Calculated properties

[r2SCAN] Ba6AgIn3 in P21/m: 5p orbital population per Ba atom (occupied states) = 6.0, centre of gravity of the occupied Ba 5p states with respect to the Fermi energy = -14.48 eV, 4d orbital population per Ag atom (occupied states) = 9.9, centre of gravity of the occupied Ag 4d states with respect to the Fermi energy = -4.85 eV, 5s orbital population per In atom (occupied states) = 1.6, centre of gravity of the occupied In 5s states with respect to the Fermi energy = -5.02 eV
[r2SCAN] CuLiZn6 in Pmm2: real part ε1 of the complex permittivity for 633 nm light = 4.2, dielectric loss factor ε″ at 633 nm wavelength = 21
[r2SCAN+rVV10] K2TlRhBr6 in R-3: electron effective mass in the ab plane = 0.51 m0, electron effective mass along c = 0.93 m0
[r2SCAN+U] CuFe8Mn3O16 in R3m: 2p orbital population per O atom (occupied states) = 5.2, centre of gravity of the occupied O 2p states with respect to the Fermi energy = -3.86 eV
[r2SCAN+rVV10] MnSe4SiTl2 in I-42m: mh* (ab plane) = 1.9 m0, hole effective mass along c = 1.5 m0
[r2SCAN] GaNi16Y2 in R3m: C11 = 279 GPa, C12 = 123 GPa, C13 = 102 GPa, C33 = 318 GPa, C44 = 71.0 GPa, C14 = -2.8 GPa
[r2SCAN] rruffite (Ca2Cu(AsO4)2·2H2O): on-site magnetic moment m_Cu = 0.72 μ_B
[r2SCAN + SOC] F7LaPd in P2_1/c: valence-band spin splitting Δv = 0.00 meV, valence-band spin-splitting coefficient α = 0.00 eV Å, CB spin splitting = 0.00 meV, spin-splitting coefficient αCB = 0.00 eV Å
[r2SCAN+U] K2O12VW3 in C2/m: ΔE_hull = 35 meV per atom, calculated density = 5.50 g/cm³
[r2SCAN] Al4Pt4Th3 in Immm: density of states at the Fermi energy = 0.58 per eV per atom
[r2SCAN+rVV10] Br8Cs6Ra in R-3: average Bader charge of Cs = 0.84 e, average Bader charge of Ra = 1.57 e, average Bader charge of Br = -0.82 e
[r2SCAN] Ag2SnZn in P4/mmm: atomic volume = 18.9 Å3/atom
[r2SCAN] B2CDyNi2 in I4/mmm (remark: metallic, and in good metals electrons carry most of the heat): electronic heat conductivity λe at 300 K by the Wiedemann–Franz–Lorenz law = 23 W/m-K, ratio of bulk modulus to shear modulus = 2.43, speed of sound (longitudinal) = 6.14 km/s, transverse sound velocity = 3.17 km/s, Debye sound velocity vD = 3.54 km/s, Debye temperature (ΘD) = 479 K, κ_min = 1.4 W/m-K
[r2SCAN shifted to the HSE06 gap] Ba3Al2HfO8 in P-3m1: long-wavelength index of refraction = 1.86, clamped-ion dielectric permittivity ε(∞) = 3.48, n(589 nm) = 1.89, birefringence Δn at long wavelengths = 0.039, optical anisotropy Δn (589 nm) = 0.041, νd = 44
[r2SCAN] CaIrO3 in R-3c: color coordinate L* = 60, colour parameter a* = -1, CIELAB b* = -8, CIELAB chroma C* = 8
[r2SCAN] B12Pu in Fm-3m: zz component of the B electric-field-gradient tensor in its principal axis system = 0.99 ×10²¹ V/m², EFG asymmetry parameter η at the B site = 0.97, B quadrupolar coupling constant CQ (absolute value) = 0.968 MHz, highest zero-field quadrupole resonance frequency of the B nuclei = 0.555 MHz